Calculated properties

Q: What does optB86b-vdW give for ZnGePAs (R3m) (pressurized to 1 GPa)?
A: The density of states within about 0.2 eV of the Fermi level is 0.077 states/eV per atom.

Task: estimate the HSE06 result for Hf$_2$Ti$_2$Al$_3$ (P6/mmm).
Answer: density of states within about 0.2 eV of the Fermi level 0.336 states/eV per atom, shear modulus (Hill average) 97.35 GPa, Young's modulus (Hill average) 229.1 GPa, elastic constant C11 281.2 GPa, elastic constant C12 44.19 GPa and elastic constant C13 53.27 GPa

Task: estimate the PBEsol result for PdNiGe (P4/nmm) (+1.5% uniaxial strain along [110], other dimensions held).
Answer: density of states within about 0.2 eV of the Fermi level 0.172 states/eV per atom, energy relative to the unstrained cell 2.579 meV/atom and uniaxial stress, positive in tension 4.019 GPa

Q: What does HSE06 give for CuInNO (Pmc2$_1$) (remark: doubtful: a missing or small moment may come from starting with too little spin, or none)?
A: The density of states within about 0.2 eV of the Fermi level is 0.139 states/eV per atom.

Task: estimate the rev-vdW-DF2 result for TiMo$_5$AlAg (Pmm2).
Answer: density of states within about 0.2 eV of the Fermi level 0.942 states/eV per atom

Q: What does PBEsol give for InGa2AlN2As2 (Pm) (at 2 GPa)?
A: The density of states within about 0.2 eV of the Fermi level is 0.177 states/eV per atom.

Task: estimate the AM05 result for MgLaYAl (F-43m).
Answer: density of states within about 0.2 eV of the Fermi level 0.689 states/eV per atom and mean Fermi velocity 2.773 10⁵ m/s

Q: What does HSE06 give for La$_2$PdCuGe$_2$ (P-6m2) (+1.6% [1-100] uniaxial strain)?
A: The density of states within about 0.2 eV of the Fermi level is 0.367 states/eV per atom, the energy relative to the unstrained cell is 1.830 meV/atom and the uniaxial stress, positive in tension is 1.694 GPa.

Q: What does MS2 give for Nb$_4$GaSiN$_2$ (P-6m2)?
A: The density of states within about 0.2 eV of the Fermi level is 0.434 states/eV per atom.

Task: estimate the rev-vdW-DF2 result for La$_3$BiAs$_2$ (Immm).
Answer: density of states within about 0.2 eV of the Fermi level 0.155 states/eV per atom

Q: What does OFR2 give for BaAg4Sb2 (R-3m)?
A: The density of states within about 0.2 eV of the Fermi level is 0.154 states/eV per atom.

Task: estimate the WC result for Hf$_2$ZrN (Cmmm) (+2.4% [010] uniaxial strain).
Answer: density of states within about 0.2 eV of the Fermi level 0.480 states/eV per atom and mean Fermi velocity 3.684 10⁵ m/s

Task: estimate the PBEsol result for Sr2ZnSi (Amm2).
Answer: density of states within about 0.2 eV of the Fermi level 0.627 states/eV per atom, mean Fermi velocity 2.336 10⁵ m/s, shear modulus (Hill average) 22.51 GPa, Young's modulus (Hill average) 55.60 GPa, Drude plasma energy (mean over directions) 1.890 eV and resistivity times mean free path, ρλ (mean over directions) 34.77 10⁻¹⁶ Ω m²

Q: What does BEEF-vdW give for Sn3Ge4C (P3m1)?
A: The density of states within about 0.2 eV of the Fermi level is 0.131 states/eV per atom.

Q: What does r2SCAN give for AlB2-type ZrB$_2$ (-2.4% [1-100] uniaxial strain)?
A: The density of states within about 0.2 eV of the Fermi level is 0.091 states/eV per atom, the energy relative to the unstrained cell is 10.59 meV/atom and the uniaxial stress, positive in tension is -14.02 GPa.

Q: What does rMS-RPBEl give for Ba$_2$Al$_6$BiSb (Amm2)?
A: The density of states within about 0.2 eV of the Fermi level is 0.345 states/eV per atom.

Q: What does PBEsol give for CSi$_7$ (Cm)?
A: The density of states within about 0.2 eV of the Fermi level is 0.069 states/eV per atom.

Task: estimate the PBEsol result for InLaPt2Al2 (P-3m1).
Answer: density of states within about 0.2 eV of the Fermi level 0.509 states/eV per atom, shear modulus (Hill average) 40.26 GPa, Young's modulus (Hill average) 107.6 GPa, elastic constant C11 199.1 GPa, elastic constant C12 106.5 GPa and elastic constant C13 76.27 GPa

Task: estimate the r2SCAN+SOC result for MoN (P6$_3$/mmc) ((11-20)-plane biaxial strain: +2.4%, cell clamped out of plane).
Answer: density of states within about 0.2 eV of the Fermi level 0.379 states/eV per atom, energy relative to the unstrained cell 31.23 meV/atom and mean in-plane stress, positive in tension 19.66 GPa

Q: What does rMS-RPBEl give for Ga$_2$AsSb (P4/nmm) (fixed In$_2$AsSb cell)?
A: The density of states within about 0.2 eV of the Fermi level is 0.404 states/eV per atom.

Q: What does HSE06 give for YZrC$_2$ (P4/mmm)?
A: The density of states within about 0.2 eV of the Fermi level is 0.397 states/eV per atom and the mean Fermi velocity is 6.888 10⁵ m/s.

Q: What does r2SCAN give for LaMoGeN (P4/nmm)?
A: The density of states within about 0.2 eV of the Fermi level is 0.317 states/eV per atom.

Task: estimate the WC result for Al2RuPd (Fm-3m) (on the lattice of Hf2RuPd).
Answer: density of states within about 0.2 eV of the Fermi level 0.523 states/eV per atom

Q: What does revTPSS give for Ti$_2$MnRu (Fm-3m)?
A: The density of states within about 0.2 eV of the Fermi level is 0.659 states/eV per atom, the mean Fermi velocity is 4.358 10⁵ m/s, the spin polarisation near the Fermi level is -39.85 % and the largest spin moment on one atom is 0.604 μB.

Q: What does r2SCAN give for CaNi$_2$Si (R-3m)?
A: The density of states within about 0.2 eV of the Fermi level is 0.550 states/eV per atom, the mean Fermi velocity is 5.495 10⁵ m/s, the Drude plasma energy (mean over directions) is 5.844 eV, the Drude plasma energy (in the basal plane) is 6.969 eV, the Drude plasma energy (along c) is 2.306 eV and the resistivity times mean free path, ρλ (mean over directions) is 9.652 10⁻¹⁶ Ω m².

Q: What does HSE06 give for PtAu (P-3m1)?
A: The density of states within about 0.2 eV of the Fermi level is 0.579 states/eV per atom and the mean Fermi velocity is 6.714 10⁵ m/s.

Task: estimate the HSEsol result for Hf$_3$N (P6$_3$22).
Answer: density of states within about 0.2 eV of the Fermi level 0.184 states/eV per atom, shear modulus (Hill average) 92.88 GPa, Young's modulus (Hill average) 236.1 GPa, elastic constant C11 290.6 GPa, elastic constant C12 122.1 GPa and elastic constant C13 96.78 GPa

Task: estimate the optB88-vdW result for NiSn (P6$_3$/mmc) (fixed IrSn cell).
Answer: density of states within about 0.2 eV of the Fermi level 0.744 states/eV per atom and largest spin moment on one atom 0.000 μB

Task: estimate the HSE06 result for Cu$_3$Zn (P4/mmm).
Answer: density of states within about 0.2 eV of the Fermi level 0.234 states/eV per atom and mean Fermi velocity 12.13 10⁵ m/s

Task: estimate the LDA result for C54 TiSi$_2$ (Fddd) (-1.2% [100] uniaxial strain).
Answer: density of states within about 0.2 eV of the Fermi level 0.377 states/eV per atom

Q: What does HSE06 give for Ta$_2$NbIr (Ama2)?
A: The density of states within about 0.2 eV of the Fermi level is 0.259 states/eV per atom.

Q: What does HSE12s give for SrCu$_2$SiAs (I4mm) (fixed SrPd$_2$SiAs cell)?
A: The density of states within about 0.2 eV of the Fermi level is 0.200 states/eV per atom.